DFT results

When a random alloy of Zn0.75Mg0.25V2O4 (I41/a) is calculated with r2SCAN+U, the volume is 10.6 Å³ per atom.

We ran hybrid DFT (HSE06) on the (111) surface plane of cesium hexachlorotungstate(V) (No. 15) (top layer Cl, then Cl, Cl, Cl and Cs, from the bulk band edges) and found that its CBM depth below vacuum is 5.19 eV.